Calculated properties

Q: What does RPBE on r2SCAN+rVV10 geometries give for Au adatom on free-standing 1H-phase MoS2 monolayer under 4% biaxial tension with a top-face and a bottom-face S vacancy placed as close as possible (remark: not checked against measurements; leaving the opening costs more)?
A: The permeation barrier across the sheet, referenced to the landing site is 1.58 eV.

Task: estimate the rev-vdW-DF2 on r2SCAN+rVV10 geometries result for Br/1H-WS2 (one Br atom, pristine free-standing monolayer) (remark: r2SCAN+rVV10 missed the one such barrier measured; bonds of the sheet break open; new bonds form within the sheet; the atom probably desorbs more easily than it passes; partly strain, at r2SCAN+rVV10's lattice constant).
Answer: activation energy for crossing the sheet from the site where it lands 9.37 eV

Task: estimate the rev-vdW-DF2 on r2SCAN+rVV10 geometries result for one Y atom on free-standing monolayer InSe with one Se vacancy in the upper face (remark: not checked against measurements; may not be converged; a trap on the path costs more to leave; from below, a trap on the path costs more to leave).
Answer: permeation barrier through the sheet from the upper side, relative to the adsorption site where the atom lands 0.70 eV and through-sheet diffusion barrier from below, starting at the landing site 0.61 eV

Q: What does RPBE on r2SCAN+rVV10 geometries give for one Cs atom on suspended single-layer 1T-HfS2 with a closest-spaced pair of V_S, one per face (remark: not checked against measurements)?
A: The permeation barrier across the sheet, referenced to the landing site is 3.95 eV.

Q: What does RPBE-D3(0) on r2SCAN+rVV10 geometries give for a single N atom on free-standing nanoporous graphene (one hexagon of six C atoms removed, 6 pore-edge atoms substituted by O) (remark: r2SCAN+rVV10 missed the one such barrier measured; bonds of the sheet break open; only between two bound sites, not for getting free; leaving the opening costs more; partly strain, at r2SCAN+rVV10's lattice constant)?
A: The activation energy for crossing the sheet from the site where it lands is 0.38 eV and the through-sheet barrier measured from the most strongly bound site is 1.49 eV.

Task: estimate the r2SCAN+rVV10 result for an individual H atom on a suspended single-layer h-BN membrane with an isolated nitrogen monovacancy (relaxed defect with distinct sides, one designated upper) (remark: r2SCAN+rVV10 missed the one such barrier measured; only between two bound sites, not for getting free; leaving the opening costs more).
Answer: Eb (from above, from the landing site) 1.92 eV and barrier for passage through the layer for an atom arriving from below, measured from where it lands 1.92 eV

Task: estimate the HSE06+rVV10 on r2SCAN+rVV10 geometries result for isolated Mg atom on free-standing monolayer octahedral (1T) PtSe2 with one Pt site vacant (remark: not checked against measurements; may not be converged; a trap on the path costs more to leave; from below, a trap on the path costs more to leave; leaving the opening costs more; this method shows no barrier at that structure).
Answer: permeation barrier through the sheet from the upper side, relative to the adsorption site where the atom lands -0.18 eV

Task: estimate the r2SCAN+rVV10 result for one Re atom on substrate-free monolayer 1H-MoTe2 with an isolated O_Te point defect in the top Te sublayer (remark: not checked against measurements; leaving the opening costs more).
Answer: permeation barrier through the sheet from the upper side, relative to the adsorption site where the atom lands 1.22 eV and through-sheet diffusion barrier from below, starting at the landing site 0.17 eV